Computed values

CoCrMgS4 (Imma) by DFT (r2SCAN) -> ⟨V_Bader⟩(Mg) 6.3 Å³, ⟨V_Bader⟩(Co) 9.6 Å³, ⟨V_Bader⟩(Cr) 9.7 Å³, ⟨V_Bader⟩(S) 24.6 Å³
SmRh3C (Pm-3m) by DFT (r2SCAN) -> absorptive part of the interband relative permittivity at 3 eV 17, absorptive part of the interband relative permittivity at 5 eV 12
GeMgO8P2 (C2/m) by DFT (r2SCAN) -> 4s-projected electron count per Ge site in the occupied bands 0.6, occupied Ge 4s band centre relative to the VBM -9.90 eV, 4p-projected electron count per Ge site in the occupied bands 1.0, occupied Ge 4p band centre relative to the VBM -6.92 eV, 3p-projected electron count per P site in the occupied bands 1.1, occupied P 3p band centre relative to the VBM -5.67 eV
Sc4GaCBi (Cmcm) by DFT (r2SCAN) -> principal component of the electric field gradient at the bismuth site -15.0 ×10²¹ V/m², asymmetry parameter η of the Bi EFG tensor 0.21, Bi quadrupolar coupling magnitude 153 MHz, highest ν_NQR(Bi) 25.5 MHz
tetragonal tungsten bronze Ba3Nb5O15 by DFT (r2SCAN) -> ⟨V_Bader⟩(Ba) 22.5 Å³, ⟨V_Bader⟩(Nb) 9.1 Å³, ⟨V_Bader⟩(O) 13.7 Å³
Mo6TaV2W3 (Cmmm) by DFT (r2SCAN) -> bare Drude plasma energy 6.47 eV, lowest of the three principal unscreened plasma energies 6.02 eV, lowest plasmon energy ħω_pl 10.86 eV, −ε1/ε2 at 633 nm 0.08, solar absorptance αs (opaque) 34 %, T_lum (film thickness 10 nm) 16 %
La8IrAl2 (C2/m) by DFT (r2SCAN) -> width of the hyperbolic frequency range 0.00 eV, average interband dielectric loss factor ε″ over the 800–2500 nm band 47
C7H11KO9S (P-1) by r2SCAN+rVV10 -> ΔE_hull 108 meV/atom, cohesive energy per atom 4.63 eV per atom, D_calc 1.85 g/cc
Rb3Cu2CoCl9 (P-3m1) by r2SCAN+U -> ΔHf -1.40 eV per atom
Ba2Be2CeP4 (C2/m) by DFT (r2SCAN) -> principal component of the electric field gradient at the barium site -3.96 ×10²¹ V/m², asymmetry parameter η of the Ba EFG tensor 0.12, Ba quadrupolar coupling magnitude 22.6 MHz, highest ν_NQR(Ba) 11.3 MHz, principal component of the electric field gradient at the beryllium site -0.091 ×10²¹ V/m², asymmetry parameter η of the Be EFG tensor 0.76
CNbTi (P3m1) by DFT (r2SCAN) -> 450 nm reflectance 45 %, 550 nm reflectance 49 %, 633 nm reflectance 52 %, 650 nm reflectance 52 %
PdRhSn (P63/mmc) by DFT (r2SCAN) -> calculated E_gap 0.00 eV
Nb3SnTi4 (P4/mmm) by DFT (r2SCAN) -> Re(ε) at 633 nm -4.0, imaginary part of the relative permittivity at 633 nm 20
Al4O7Sr (C2/c) by DFT (r2SCAN) -> hole effective mass along c 0.69 m_e
Ag8Se2Te (Cm) by DFT (r2SCAN) -> ρλ figure of merit along the worst transport axis 224 ×10⁻¹⁶ Ω m²
BaPdScSe3 (P21/m) by r2SCAN+rVV10 -> perceptual lightness L* 61, a* value -5, color parameter b* -5, chroma in the CIE L*a*b* colour space 7
CaRhPtGe2 (I-4m2) by DFT (r2SCAN) -> ΔHf -0.82 eV per atom
Rh3W2Zn (P4/mmm) by DFT (r2SCAN) -> absorptive part of the interband relative permittivity at 3 eV 22, absorptive part of the interband relative permittivity at 5 eV 13
BiIn4NaS8 (R3m) by r2SCAN+rVV10 -> ⟨V_Bader⟩(Na) 9.3 Å³, ⟨V_Bader⟩(Bi) 21.5 Å³, ⟨V_Bader⟩(In) 16.7 Å³, ⟨V_Bader⟩(S) 30.2 Å³
F6SrV (P-1) by r2SCAN+U -> bulk modulus 50 GPa
MnTe8Ti4 (C2/m) by r2SCAN+rVV10 -> ⟨V_Bader⟩(Mn) 12.9 Å³, ⟨V_Bader⟩(Ti) 11.2 Å³, ⟨V_Bader⟩(Te) 35.1 Å³
Ca5P3 (P63/mcm) by DFT (r2SCAN) -> principal component of the electric field gradient at the phosphorus site 1.78 ×10²¹ V/m², asymmetry parameter η of the P EFG tensor 0.93
GaOsSc2 (P4/mmm) by DFT (r2SCAN) -> Re(ε) at 633 nm 13, imaginary part of the relative permittivity at 633 nm 32
FeNiPt4 (Cmmm) by DFT (r2SCAN) -> perceptual lightness L* 87, a* value -1, color parameter b* 2, chroma in the CIE L*a*b* colour space 2
TmAuIn (P-62m) by DFT (r2SCAN) -> ρλ figure of merit along the worst transport axis 70.9 ×10⁻¹⁶ Ω m²
As2Cu2GeSiTi2 (P-4m2) by DFT (r2SCAN) -> average volume per atom 14.8 Å^3/atom
Br5InRb4 (I4) by r2SCAN+rVV10 -> ⟨V_Bader⟩(Rb) 29.5 Å³, ⟨V_Bader⟩(In) 34.8 Å³, ⟨V_Bader⟩(Br) 46.5 Å³
NSnTe (P21/c) by r2SCAN+rVV10 -> hole density-of-states effective mass 0.55 m_e, Nv at 300 K 1e+19 cm⁻³, valence-band separation Ev1 − Ev2 0.80 eV
AuInMg5 (P4/mmm) by DFT (r2SCAN) -> volume-specific absorption cross-section σ_abs/V of a small sphere in H₂O (400–700 nm) 10 μm²/μm³, volume-specific absorption cross-section σ_abs/V of a small sphere in H₂O (700–1350 nm) 4.0 μm²/μm³
Cs2F6MoTl (Fm-3m) by r2SCAN+U -> magnetic moment at the Mo site 1.74 μB, magnetic moment at the F site 0.03 μB
BaGeP (Pmma) by r2SCAN+rVV10 -> volume-specific absorption cross-section σ_abs/V of a small sphere in H₂O (400–700 nm) 16 μm²/μm³, volume-specific absorption cross-section σ_abs/V of a small sphere in H₂O (700–1350 nm) 14 μm²/μm³
F5GaSr (C2/c) by hybrid DFT (HSE06) -> calculated Eg^dir 8.35 eV, calculated band gap including spin-orbit coupling 8.35 eV